crystal & space group & case & functional & remark & net moment [μB per atom] & measured \\
\hline
monoclinic Ni$_{3}$Fe intermetallic & C2/m & - & DFT (LDA) & - & 1.12 & Fe0.25Ni0.75 (Pm-3m): saturation moment per atom = 1.22 μB (single crystal, 300 K, atomically ordered, volume magnetization) \\
rhombohedral AgMn$_{6}$VO$_{12}$ (silver manganese vanadium oxide) & R$\bar{3}$ & - & PBE+U & - & 1.20 & - \\
tetragonal Re$_{3}$Mn$_{3}$In$_{2}$C$_{2}$ (rhenium manganese indium carbide) & P4mm & - & DFT-PBE & not the ground state & 0.70 & - \\
AlB2-type CrB$_{2}$ & - & at 16 GPa & DFT-PBE & - & 0.25 & - \\
Ta4Co6RhCu & Cm & -0.8% biaxial strain in the (100) plane & DFT-PBEsol & - & 0.19 & - \\
monoclinic Mn$_{2}$Se$_{3}$O$_{8}$ & C2/c & - & DFT-r2SCAN & - & 0.00 & - \\
rhombohedral LiMgZnMn$_{3}$O$_{8}$ & R3m & - & DFT-PBEsol & - & 0.57 & - \\
monoclinic TiRuO$_{4}$ (titanium ruthenium oxide) & P2$_{1}$/c & (010) in-plane biaxial strain of +2% & DFT (LDA) & - & 0.00 & - \\
cubic La$_{2}$RuMnO$_{6}$ (lanthanum ruthenium manganese oxide) & Fm$\bar{3}$m & - & DFT-r2SCAN & - & 0.41 & - \\
orthorhombic ZrV intermetallic & Cmmm & - & vdW-DF-cx & not the ground state & 0.39 & - \\
AgInCr4Se8 & F-43m & - & DFT (LDA) & - & 0.85 & - \\
H$_{2}$FeO$_{2}$ & - & sheet, under an in-plane biaxial strain of -1% & DFT-PBEsol & - & 0.80 & - \\
tetragonal Ba$_{2}$RuPbO$_{6}$ (barium ruthenium lead oxide) & P4/mmm & - & vdW-DF-C09 & - & 0.26 & - \\
tetragonal NbWFe$_{2}$Ga$_{4}$Ge$_{4}$ & I$\bar{4}$2m & - & DFT (LDA) & not the ground state & 0.26 & - \\
cubic Ni$_{2}$MnGa intermetallic & Fm$\bar{3}$m & -1.5% uniaxial strain parallel to [111] & DFT-PBE & - & 1.01 & unstrained Ni2MnGa (Fm-3m): saturation moment per atom = 1.04 μB \\
CrVAs2 & P-3m1, trigonal & - & DFT-PBEsol & - & 0.78 & - \\